Simulation summary

Q: What does r2SCAN+rVV10 give for a freestanding (001)-oriented rutile TiO₂ (P42/mnm) film 10 cation layers thick (2×2 supercell, 4 NH₃ adsorbed on each surface per 84 Å² cell) (remark: not checked against measurements)?
A: The cation layer 1–2 spacing (surface layer = 1, avg. of both sides) is 0.994 Å, the cation layer 2–3 spacing (surface layer = 1, avg. of both sides) is 1.902 Å, the cation layer 3–4 spacing (surface layer = 1, avg. of both sides) is 1.147 Å, the cation layer 4–5 spacing (surface layer = 1, avg. of both sides) is 1.794 Å and the cation layer 5–6 spacing (surface layer = 1, avg. of both sides) is 1.188 Å.

Task: estimate the DFT-r2SCAN result for P substituting for Si at the (114)[1-10] symmetric tilt grain boundary in C11b MoSi2 (substituting on the most compressed Si site, one solute atom per 0.81 nm²) (remark: not checked against measurements).
Answer: solute binding energy relative to a substitutional site in bulk MoSi₂, negative if bound -0.11 eV

Q: What does r2SCAN-D4//ωB97X-D3(BJ) give for gaseous BMe2Cl (name: chlorodimethylborane) (remark: this method's mean absolute error is over its lab check's limit)?
A: The VIE is 10.32 eV.

Q: What does LAK on r2SCAN geometries give for an O atom (bonded to 2 In and 2 Zn; 3.82 Å from the defect) at an O vacancy (charge +2; the missing O was bonded to 1 Ga and 2 Zn; nearest metals Zn at 2.4 Å, Zn at 2.5 Å, Ga at 2.7 Å, In at 2.9 Å and Ga at 3.4 Å) in amorphous multicomponent oxide with In, Ga and Zn cations in a mole ratio of 5:1:3 (remark: such values missed their lab check; a learned potential made the glass; the sign means little, as η is near 1)?
A: The ¹⁷O NMR quadrupolar coupling parameter C_Q is -3.15 MHz.

Q: What does r2SCAN with a full core hole give for an O atom (neighbours Ga at 1.88 Å (which has 4 O), Ga at 1.89 Å (3 O), Ga at 1.92 Å (4 O); 3.01 Å from the defect) at an O vacancy (charge 0; the missing O was bonded to 1 In and 2 Ga; nearest metals Ga at 1.7 Å, In at 1.9 Å, Ga at 2.4 Å, In at 3.3 Å and Ga at 3.4 Å) in a-InGaZnO₄ model prepared by cooling at 3 K/ps (broadened by 1 eV, energy scale aligned to the experimental peak of ZnO) (remark: not checked against measurements; a learned potential made the glass)?
A: The absolute height of the 1st of 3 peaks in the oxygen K-edge absorption spectrum is 1.08 Mb, the O K-edge absorption cross section at the 2nd of 3 peaks is 0.96 Mb and the O K-edge XAS peak height (absolute cross section, 3rd of 3 peaks) is 0.97 Mb.

Q: What does r2SCAN+SOC + Boltzmann transport give for MgIn [P4/mmm] (remark: the same calculation in r2SCAN missed its lab check)?
A: The phonon-limited electrical resistivity along a at 295 K is 5.29 uOhm cm, the ρph along the c axis at 295 K is 6.36 uOhm cm and the phonon-limited electrical resistivity at 295 K, averaged over directions is 5.61 uOhm cm.

Q: What does r2SCAN + Kubo-Greenwood on PBEsol geometries give for randomly placed Si atoms on Co sites in CoSi2 [Fm-3m] (5.8 per 100 lattice sites, or 17% of the Co sites, atoms at rest, averaged over directions) (remark: not checked against measurements)?
A: The electrical resistivity in the T → 0 limit is 68.4 uOhm cm and the specific residual resistivity of the defects ρ0/c is 12 μΩ cm per % of sites.

Q: What does ωB97M-V/SMD//B3LYP-D4 give for the first transition state in the aqueous oxidation of the In-P bond of In(OH)2(H2O)-PH2 (a cluster model of InP) by HO2⁻ (3 further explicit waters, etchant at 1 mol/L, multistep oxidation; at this point: P-O forms, O-O breaks and 2 H transfers) (remark: probably too high, as this functional overestimates saddles with a long O-O bond)?
A: The WBI(In–P_leaving) is 0.78, the partial charge on the central In from IAO population analysis is 1.36 e and the IAO partial charge of the leaving phosphorus atom is -0.10 e.